When BaSrZrPdO6 (F-43m) is calculated with MACE-MPA-0+D3(BJ) (machine-learned potential) (remark: doubtful: the cell and its end members may not have kept one structure), the E_mix (ref. Ba2ZrPdO6 and Sr2ZrPdO6, both Fm-3m) is 4.813 meV atom⁻¹.